| crystal | space group | functional | remark | enthalpy of mixing ΔH_mix from the F-43m end members GaP and GaAs [meV per atom] |
|---|---|---|---|---|
| Ga4AsP3 | P-43m | PET-OMAD-S (machine-learned potential) | - | 4.980 |
| Ga4As3P | P-43m | HSE06 | doubtful: it includes the strain energy of another functional's geometry | 6.106 |